First-principles data

We ran r2SCAN with semicore states on a Zn atom (bonded to 4 O at 1.93 to 2.26 Å) in Ga-Zn-O in the amorphous phase (Ga:Zn at. ratio 1:5) (quenched structure 7, no defects) (remark: such values missed their lab check; a learned potential made the glass) and found that its quadrupole coupling C_Q of ⁶⁷Zn is 35.0 MHz.
We ran HSE06 on r2SCAN geometries on a Zn atom (bonded to 4 O; 3.88 Å from the defect) at interstitial H (charge -1; as H on metal; nearest metals Zn at 1.7 Å, Zn at 1.7 Å, Zn at 2.5 Å, Zn at 2.7 Å and In at 3.0 Å) in amorphous phase of In-Ga-Zn-O with 2:1:3 cation stoichiometry (remark: such values missed their lab check; a learned potential made the glass; usually not the lowest form at this charge; includes a lasting rearrangement of the glass) and found that its quadrupole coupling C_Q of ⁶⁷Zn is 20.5 MHz.
When a Zn atom (bonded to 3 O; to 4 O without the defect; 1.77 Å from the defect) at an O vacancy (charge 0; the missing O was bonded to 4 Zn; nearest metals Zn at 1.6 Å, Zn at 1.8 Å, Zn at 1.8 Å, Zn at 2.9 Å and Zn at 3.1 Å) in amorphous phase of In-Ga-Zn-O with 1:3:6 cation stoichiometry is calculated with HSE06 on r2SCAN geometries (remark: such values missed their lab check; a learned potential made the glass), the quadrupole coupling C_Q of ⁶⁷Zn is 23.1 MHz.
We ran LAK on r2SCAN geometries on a Zn atom (bonded to 4 O at 1.97 to 2.20 Å) in Ga-Zn-O in the amorphous phase (Ga:Zn at. ratio 1:1) (quenched structure 7, no defects) (remark: such values missed their lab check; a learned potential made the glass) and found that its quadrupole coupling C_Q of ⁶⁷Zn is 36.9 MHz.
We ran LAK on r2SCAN geometries on a Zn atom (bonded to 4 O at 1.92 to 2.00 Å) (the highest in coupling of 3 such) in In-Zn-O in the amorphous phase (In:Zn at. ratio 1:5) (quenched structure 6, no defects) (remark: such values missed their lab check; a learned potential made the glass) and found that its quadrupole coupling C_Q of ⁶⁷Zn is -7.9 MHz.
When a Zn atom (bonded to 4 O; 2.93 Å from the defect) at interstitial H (charge -1; as a hydroxyl; nearest metals Zn at 2.5 Å, In at 2.8 Å, Zn at 2.9 Å, Zn at 3.1 Å and In at 3.1 Å) in amorphous In-Zn oxide (In:Zn = 1:2) is calculated with LAK on r2SCAN geometries (remark: such values missed their lab check; a learned potential made the glass; it may ionize in a larger cell; metals trap two of the electrons, and in HSE06 such forms are almost never as stable as charge +1; the sign means little, as η is near 1), the quadrupole coupling C_Q of ⁶⁷Zn is 14.3 MHz.
We ran LAK on r2SCAN geometries on a Zn atom (bonded to 4 O; 3.51 Å from the defect) at an O vacancy with one H 2.2 Å away (charge -1; as H on metal; the missing O was bonded to 2 Ga and 1 Zn; the metals nearest to the vacant site are Ga at 1.6 Å, Ga at 1.6 Å, Zn at 2.1 Å, Ga at 3.2 Å and Zn at 3.4 Å) in non-crystalline InGaZnO4 formed by cooling at 3 kelvin per picosecond (remark: such values missed their lab check; a learned potential made the glass; metals trap two of the electrons, and in HSE06 such forms are almost never as stable as charge +1) and found that its quadrupole coupling C_Q of ⁶⁷Zn is -21.6 MHz.
We ran LAK on r2SCAN geometries on a Zn atom (bonded to 3 O; to 4 O without the defect; 3.75 Å from the defect) at an O vacancy holding two H (charge 0; as two H on metals; the missing O was bonded to 1 Ga and 3 Zn; nearest metals Zn at 2.0 Å, Ga at 2.2 Å, Zn at 2.3 Å, Zn at 2.3 Å and Ga at 3.3 Å) in Ga-Zn-O in the amorphous phase (Ga:Zn at. ratio 1:2) (remark: such values missed their lab check; a learned potential made the glass) and found that its quadrupole coupling C_Q of ⁶⁷Zn is 55.5 MHz.
When a Zn atom (bonded to 4 O and 1 H; to 4 O without the defect; 1.73 Å from the defect) at two interstitial H from a split H2 (charge 0; as one H on metal and a hydroxyl; the metals nearest to either H are Zn at 1.6 Å, Zn at 1.7 Å, Zn at 2.5 Å, Zn at 2.5 Å and In at 2.7 Å) in In-Zn-O in the amorphous phase (In:Zn at. ratio 1:3) is calculated with LAK on r2SCAN geometries (remark: such values missed their lab check; a learned potential made the glass; includes a lasting rearrangement of the glass), the quadrupole coupling C_Q of ⁶⁷Zn is -20.2 MHz.
We ran r2SCAN with semicore states on a Zn atom (bonded to 5 O at 1.96 to 2.23 Å) in Ga-Zn-O in the amorphous phase (Ga:Zn at. ratio 2:1) (quenched structure 3, no defects) (remark: such values missed their lab check; a learned potential made the glass) and found that its quadrupole coupling C_Q of ⁶⁷Zn is 23.9 MHz.